We ran transition-state theory on r2SCAN+rVV10 on the reaction Hacac → C5H7O2* + H* (by C-H scission; Hacac = acetylacetone (enol)) on Cu (111), bare (0.88 nm² cell, gas at 10 Pa) (remark: this method missed its lab check on sticking probabilities) and found that its log10 A (s⁻¹), reaction from the adsorbed state, 250 °C is 11.2 and its log10 of the rate constant from the adsorbed state in s⁻¹ at 250 °C is 4.3.
When the perfect screw dislocation in ZnS (zinc sulfide) in F-43m (Burgers vector 1/2⟨110⟩, line along ⟨110⟩, core structure: shuffle set, in the middle of a six-membered ring, dipole array with cores 19 Å apart) is calculated with HSE06 on r2SCAN geometries (remark: this method missed its lab check), the highest occupied level relative to the bulk VBM (bulk band gap 3.38 eV) is 0.13 eV and the energy of the lowest empty state with respect to the top of the bulk valence band, at a bulk energy gap of 3.38 eV is 3.19 eV.